Simulation summary

We ran DFT-HSE06 on an Au–Al defect pair (AuSi–AlSi) in Si-I (charge 0, spin 1, about C3v symmetry, nucleus: Si with 4 Si at 2.36 to 2.37 Å, 5.78 Å from the atom with the most spin, mean of 3 alike) (remark: the ground state is unsure; the isotropic part lacks core polarization) and found that its ²⁹Si isotropic hyperfine coupling constant is -5.48 MHz and its anisotropic part b of the silicon-29 hyperfine interaction (where A∥ = a + 2b) is -1.51 MHz.